Calculated properties

Crystal; Space group; Functional; Result
MnCo₃Pt₄; Pmma, No. 51; DFT-r2SCAN; "plasma frequency 4.80 eV; vF,rms 4.76 ×10⁵ m/s; product of resistivity and mean free path 12.1 ×10⁻¹⁶ Ω m²; ħω_p,min 4.52 eV; ħω_p (max) 5.22 eV; resistivity–mean free path product along the best axis 9.96 ×10⁻¹⁶ Ω m²"
AsTeCl; P3m1, No. 156; r2SCAN+rVV10 shifted to the HSE06 gap; "ordinary-ray index of refraction at a wavelength of 589 nm 4.67; index of refraction along c at a wavelength of 589 nm 3.76"
Ba₂Cu₂Se₂S; C2/m, No. 12; r2SCAN+rVV10 shifted to the HSE06 gap; "theoretical excess of the optical onset over the energy gap 0.18 eV; optical absorption edge at 10 μm⁻¹ (direct transitions only) 2.80 eV; 589 nm absorption coefficient due to k-conserving transitions 0.33 per μm; ideal solar cell efficiency for a 0.5 μm thick absorber with direct absorption only 18.0 %"
Co2FeSe4; Cm; DFT-r2SCAN; magnetic moment 0.00 Bohr magnetons per atom
Pd8Zn2Se; Immm; DFT-r2SCAN; "Pd 4d partial density of states at the Fermi level per eV per Pd atom 0.31; Zn 3d partial density of states at the Fermi level per eV per Zn atom 0.006; Se 4p partial density of states at the Fermi level per eV per Se atom 0.51"
ZnIn₂Se₃S; P1, No. 1; DFT-HSE06; "theoretical minimum direct energy gap 2.06 eV; theoretical electronic band gap Eg with SOC included 1.97 eV"
Tl₂CdZnBr₆; P1, No. 1; r2SCAN+rVV10; "average Bader volume of Tl 32.3 Å^3; average Bader volume of Cd 18.9 Å^3; average Bader volume of Zn 13.4 Å^3; average Bader volume of Br 36.5 Å^3"
Sc₂ZrPt₂; P4/mbm, No. 127; DFT-r2SCAN; "R at λ = 450 nm 45 %; R at λ = 550 nm 57 %; R at λ = 633 nm 58 %; R at λ = 650 nm 59 %"
CsRbTiF₆; P312, No. 149; DFT-r2SCAN; "Rb quadrupolar coupling magnitude 21.7 MHz; highest Rb NQR frequency 10.8 MHz; principal component of the electric field gradient at the titanium site 0.52 ×10²¹ V/m²; titanium electric field gradient (EFG) asymmetry parameter 0.00; Ti quadrupolar coupling magnitude 3.13 MHz; highest Ti NQR frequency 0.671 MHz"
CaYIn; P3m1, No. 156; DFT-r2SCAN; "nearest-neighbour bond length d(Y–In) 3.10 Å; nearest-neighbour bond length d(Ca–In) 3.11 Å; nearest-neighbour bond length d(Ca–Y) 3.52 Å"
ScNi3Ge2; P63/mmc; DFT-r2SCAN; "400–700 nm absorption cross section per volume of a sphere in water in the small-particle limit 21 μm²/μm³; 700–1350 nm absorption cross section per volume of a sphere in water in the small-particle limit 5.8 μm²/μm³"
Ba₈Pt₃Cu; R3̄m, No. 166; r2SCAN+rVV10; "T_lum (film thickness 10 nm) 54 %; width of the energy range where the principal components of Re ε differ in sign 0.00 eV; average interband dielectric loss factor ε″ over the 800–2500 nm band 19"
La₂Ni₄PdSi₃; P4̄m2, No. 115; DFT-r2SCAN; ΔEf -0.67 eV per atom
PtInAl; Pnma, No. 62; DFT-r2SCAN; "average partial charge on platinum by Bader partitioning -2.57 e; average partial charge on indium by Bader partitioning 0.66 e; average partial charge on aluminum by Bader partitioning 1.91 e"
Rb₂PdO₂; Immm, No. 71; DFT-r2SCAN; "hole mass along the a-axis 0.93 m_0; hole mass along the b-axis 2.5 m_0"
C₁₀H₁₄Cd₂Cl₄CuN₄O₈; P1̄, No. 2; r2SCAN+rVV10; "stiffness matrix element C45 5.6 GPa; stiffness matrix element C46 6.8 GPa; stiffness matrix element C56 6.7 GPa"
NaTcBr₅; C2/c, No. 15; r2SCAN+rVV10; "m*_DOS (electrons) 4.9 m_0; effective DOS Nc (T = 300 K) 2.8e+20 cm⁻³; separation between the lowest conduction band and the next one of the same spin 0.00 eV; hole effective mass 1.5 m_0; density of states effective mass of holes 2.3 m_0; effective density of states in the valence band at 300 K 8.5e+19 cm⁻³"
Ho5Au2Sb; I4/mcm; DFT-r2SCAN; "shear modulus μ 28.7 GPa; Young's modulus 76.0 GPa; Poisson's ratio 0.33; mass density 10.8 g/cm³; incompressibility K 72.6 GPa; universal anisotropy index (5G_V/GR + KV/KR − 6) 0.69"
PuSbSe; P4/nmm, No. 129; r2SCAN+rVV10; "principal component of the electric field gradient at the antimony site -38.9 ×10²¹ V/m²; antimony electric field gradient (EFG) asymmetry parameter 0.04; Sb quadrupolar coupling magnitude 511 MHz; highest Sb NQR frequency 153 MHz; principal component of the electric field gradient at the selenium site -4.53 ×10²¹ V/m²; selenium electric field gradient (EFG) asymmetry parameter 0.22"
Mn₃WO₆; R3, No. 146; r2SCAN+U; "principal component of the electric field gradient at the tungsten site 6.37 ×10²¹ V/m²; tungsten electric field gradient (EFG) asymmetry parameter 0.00"
TiFe₂Ni₉; P4/mmm, No. 123; DFT-r2SCAN; "shear modulus μ 105 GPa; Young's modulus 270 GPa; Poisson's ratio 0.29; mass density 8.62 g/cm³; incompressibility K 212 GPa; universal anisotropy index (5G_V/GR + KV/KR − 6) 0.71"
NbRhGa; P6₃/mmc, No. 194; DFT-r2SCAN; "Ga 4p orbital occupancy per atom 2.2; DOS-weighted average of E − EF over occupied Ga 4p states -3.65 eV"
CuZrNS; R3̄m, No. 166; DFT-r2SCAN; E(VB) − E(VB−1) 0.00 eV
Ca4PtAg3; Pm; DFT-r2SCAN; "unscreened Drude plasma frequency ħω_p 4.10 eV; smallest principal Drude plasma energy ħω_p 3.64 eV; energy of the lowest-lying plasmon 8.96 eV; localised surface plasmon Q factor (−ε1/ε2) for 633 nm light 0.60; solar-weighted absorptance of an optically thick sample 36 %; T_lum (film thickness 10 nm) 41 %"
TaNi5Zn4; P4/mmm; DFT-r2SCAN; "nearest-neighbour bond length d(Ni–Zn) 2.48 Å; nearest-neighbour bond length d(Ta–Ni) 2.67 Å"
rhombohedral PdAl; -; DFT-r2SCAN; "average Bader volume of Pd 22.0 Å^3; average Bader volume of Al 6.6 Å^3"
Cs₂PaI₄Cl₂; C2/m, No. 12; r2SCAN+rVV10; protactinium site moment 0.93 μB
RbTlPbF₆; P312, No. 149; DFT-r2SCAN; cell volume per atom 21.2 A^3/atom
LaScGa₆; P4/mmm, No. 123; DFT-r2SCAN; "R at λ = 450 nm 70 %; R at λ = 550 nm 72 %; R at λ = 633 nm 71 %; R at λ = 650 nm 71 %"
Fe₂As₃Se; Pm, No. 6; DFT-r2SCAN; "Fe 3d orbital occupancy per atom 6.9; DOS-weighted average of E − EF over occupied Fe 3d states -1.79 eV; As 4s orbital occupancy per atom 1.7; DOS-weighted average of E − EF over occupied As 4s states -10.99 eV; As 4p orbital occupancy per atom 3.4; DOS-weighted average of E − EF over occupied As 4p states -3.51 eV"
CaMgGe₂; Pnma, No. 62; DFT-r2SCAN; cell volume per atom 22.2 A^3/atom
Rb₂PtAs₂S₆; P3̄, No. 147; r2SCAN+rVV10; cell volume per atom 24.7 A^3/atom